Simulation summary

* (110)-oriented tetragonal Ti₈Ta surface (I4/mmm), 6.1 Å thin film: MACE-MPA-0 (machine-learned potential) surface energy γ 1.51 J m⁻²
* tetragonal TiTaIr₂ (P4/mmm), niobium replacing tantalum, substituted fraction x = 1/8: rMS-RPBEl (remark: doubtful: it includes the strain energy of another functional's geometry) substitutional energy 0.01 eV
* (112̄0)-oriented hexagonal lithium borocarbide surface (P6₃/mmc), 6.9 Å thin film: r²SCAN average nearest-neighbour interatomic distance 1.728 angstrom, film thickness measured between the outermost atomic centers 6.215 angstrom, minimum interatomic distance 1.398 angstrom
* CoNi4Al5 (C2/m), (110) surface, 7.6 Å film: SCAN+rVV10 computed E_g 0.00 eV